Calculated properties

With r2SCAN, we obtain for the Pt-Ag compound Pt3Ag (space group #166) an imaginary part of the interband dielectric function at 3 eV of 11 and an imaginary part of the interband dielectric function at 5 eV of 4.7.

Calculations on Cs2PbZn2Se4 (cesium lead zinc selenide) (space group #12) with r2SCAN+rVV10 yield an average Bader volume per Cs atom of 37.7 Å3, an average Bader volume per Pb atom of 25.1 Å3, an average Bader volume per Zn atom of 14.6 Å3 and an average Bader volume per Se atom of 35.3 Å3.